crystal  symmetry  system  theory  remark  result
D022 TiAl3  I4/mmm  Ag substituting for Ti, 1 in 16  hybrid DFT (HSE06)  -  substitution energy 2.01 eV
K4ZnCdPbSn  Cm  -  DFT (r2SCAN)  -  formation energy -0.26 eV/atom
tetragonal spinel ZnV2O4  -  magnesium atom occupying a zinc lattice site, 1 in 4  DFT (r2SCAN)  not the ground state  spin polarisation near the Fermi level 99.74 %; net spin moment of the cell 16 μB; largest spin moment on one atom 1.652 μB
NbVRh2In  I4mm  -  OFR2  doubtful: it includes the strain energy of another functional's geometry  energy of mixing from V2Rh2In and Nb2Rh2In in the I4/mmm structure 15.16 meV/atom